Computed values

MACE-MPA-0 (machine-learned potential) run on PdPtAgGa (space group I4/mmm), +1% biaxial strain in the (001) plane (remark: without LO-TO splitting) finished: highest-frequency Γ mode without LO–TO splitting = 189 1/cm
DFT-LDA run on trigonal Lu3As2S (space group P-3m1) finished: ΔEf = -1.72 eV/atom
GGA-PBEsol run on B19 IrW (space group Pmma), -0.75% isotropic strain within the (010) plane finished: N(E) within ~0.2 eV of EF = 0.597 states/eV per atom, mean Fermi velocity ⟨vF⟩ = 5.945 10⁵ m/s, strain energy per atom = 4.047 meV atom⁻¹, ⟨σ∥⟩ (tension positive) = -6.062 GPa
r2SCAN+D3(BJ) run on orthorhombic AlZnNO (space group Pca21) finished: lowest zone-center optical phonon frequency (negative if imaginary) = 125.8 1/cm, ε∞ (isotropic average) = 4.093, static refractive index n(0) averaged over directions = 2.023
HSE run on trigonal strontium gallium phosphide (SrGaP) (space group P3m1) finished: calculated band gap = 0.15 eV
GGA-PBEsol run on Ca2ZnSi (space group Amm2) finished: ΔEf = -0.39 eV/atom
r²SCAN run on triclinic lanthanum yttrium oxide (LaYO4) (space group P1) finished: me* = 0.69 mₑ
r²SCAN run on monoclinic Pb5MgSSe5 (space group P2/m), +1.5% isotropic strain within the (001) plane finished: lowest zone-center optical phonon frequency (negative if imaginary) = 15.05 1/cm
PBEsol+D3(BJ) run on hexagonal sodium gold fluoride (NaAuF2) (space group P63/mmc) finished: optical reflectivity at a wavelength of 589 nm = 25.46 %, optical constant n at 589 nm = 2.849, extinction coefficient at 589 nm = 0.689, optical constant n at 193 nm = 1.383, extinction coefficient at 193 nm = 0.797
r2SCANh run on tetragonal indium phosphide (InP) (space group P42/mnm) finished: calculated smallest direct gap = 1.675 eV [experimental value: InP (F-43m): band gap 1.34 eV (298 K)]
GAM run on tetragonal Hf2CN (space group P4/nmm) finished: N(E) within ~0.2 eV of EF = 0.191 states/eV per atom
HSE run on tetragonal Ni-Zn-Al compound Ni3ZnAl2 (space group P4/mmm) finished: c33 = 216.8 GPa, c44 = 117.3 GPa, Voigt-Reuss-Hill Poisson ratio ν_VRH = 0.309
r²SCAN run on Mo2RhCo (space group Pmmm) (remark: without LO-TO splitting) finished: highest-frequency Γ mode without LO–TO splitting = 241 1/cm
GGA-PBEsol run on rhombohedral HgCd4S3Te2 (space group R3m), [11-20]–[1-100] shear strain: +6.75% finished: calculated band gap = 0.00 eV
DFT-LDA run on cubic Be4SeO3 (space group P-43m) finished: VRH shear modulus G = 107.8 GPa, aggregate Young's modulus Y (VRH) = 265.2 GPa, highest Gamma-point phonon wavenumber of the calculated cell = 951.5 1/cm, ΔE_mix vs. F-43m BeSe and F-43m BeO = 430.5 meV atom⁻¹, Voigt-Reuss-Hill Poisson ratio ν_VRH = 0.230, longitudinal sound velocity vl (polycrystalline) = 8.988 km/s
PBEsol on HSE06 bands+SOC run on tetragonal indium aluminum nitride (InAlN2) (space group I-42d), uniaxial strain ∥ [001]: -1% finished: direction-averaged μe at 300 K = 687.4 cm² V⁻¹ s⁻¹, electron mobility μe in the loading direction at T = 300 K = 619.5 cm² V⁻¹ s⁻¹, electron mobility μe at 300 K averaged over directions normal to the stress axis = 721.4 cm² V⁻¹ s⁻¹, isotropically averaged hole mobility (T = 300 K) = 47.54 cm² V⁻¹ s⁻¹, longitudinal hole mobility μh (along the stress, T = 300 K) = 69.09 cm² V⁻¹ s⁻¹, average μh normal to the stress axis at 300 K = 36.77 cm² V⁻¹ s⁻¹